With LAK, we obtain for the (010) surface of MgCd<sub>2</sub>SeTe<sub>2</sub> (Cm, #8) (slab thickness = 6.7 Å) (remark: doubtful: it includes the strain energy of another functional's geometry) a surface energy per unit area of 0.37 J m⁻². Calculations on the (0001) surface of hcp Pb (P6<sub>3</sub>/mmc, #194) (slab thickness = 14.6 Å) with LDA (VWN) (remark: doubtful: it includes the strain energy of another functional's geometry) yield a surface energy per unit area of 0.48 J m⁻². As measured, Pb (Fm-3m) has a mean surface energy of 0.56 J/m² (generally measured just below the melting point). Calculations on the (010) surface of RbTlTe (Pnma, #62) (slab thickness = 5.1 Å) with PET-OMat-S (machine-learned potential) yield a surface energy per unit area of 0.13 J m⁻². With GGA-PBEsol, we obtain for the (100) surface of ZrTiO4 (Pmma) (5.8 Å film) a surface energy per unit area of 0.84 J m⁻². Calculations on the (11-20) surface of CdHgZnTe<sub>3</sub> (P3m1, #156) (slab thickness = 4.5 Å) with PBE+D3(BJ) (remark: doubtful: it includes the strain energy of another functional's geometry) yield a surface energy per unit area of 0.29 J m⁻². With SevenNet-0 (machine-learned potential), we obtain for the (110) surface of rock-salt LiCl (Fm-3m) (10.7 Å film) a surface energy per unit area of 0.31 J m⁻². Calculations on the (10-10) surface of GaAl<sub>5</sub>N<sub>6</sub> (P31m, #157) (slab thickness = 4.7 Å) with PET-MAD-S 1.6 (machine-learned potential) yield a surface energy per unit area of 2.54 J m⁻². With GGA-PBE, we obtain for the (010) surface of W<sub>2</sub>Mo (Fmmm, #69) (slab thickness = 9.0 Å) a surface energy per unit area of 3.11 J m⁻². Calculations on the (010) surface of ZrTiFe<sub>2</sub>H<sub>2</sub> (Amm2, #38) (slab thickness = 9.0 Å) with GGA-PBE yield a surface energy per unit area of 1.54 J m⁻². Calculations on the (100) surface of ordered GaSe<sub>0.5</sub>S<sub>0.5</sub> (Pmn2<sub>1</sub>, #31) (slab thickness = 7.5 Å) with DFT-LDA (remark: doubtful: it includes the strain energy of another functional's geometry) yield a surface energy per unit area of 0.67 J m⁻². With GGA-PBE, we obtain for the (10-10) surface of PdCo<sub>2</sub> (P-3m1, #164) (slab thickness = 6.8 Å) a surface energy per unit area of 1.88 J m⁻². Calculations on the (11-20) surface of GeC (R-3m, #166) (slab thickness = 16.3 Å) with PET-OMat-S (machine-learned potential) yield a surface energy per unit area of 1.50 J m⁻².